DFT results

Formula	Space group	Case	Method	Isomer shift against Ir metal (Ir) [mm/s]
orthorhombic Fe-Ni-Ir compound Fe<sub>6</sub>Ni<sub>5</sub>Ir	#65	193Ir Mössbauer spectrum	r2SCAN meta-GGA	0.83
orthorhombic Ti-Ir-Al compound TiIr<sub>2</sub>Al<sub>8</sub>	#71	193Ir Mössbauer spectrum	r2SCAN meta-GGA	0.50